* Sc8Bi3SbS4 (space group No. 42): DFT-r2SCAN average distance from Bi to its 6 nearest neighbors 2.961 Å
* Sr3TiAl2O9 (space group No. 164), neutral point defect v(Sr) (site 1 of 2), 45-site supercell, all Δμ = 0 relative to the elemental phases: DFT-HSE06 (remark: doubtful: it includes the strain energy of another functional's geometry) formation enthalpy 10.95 eV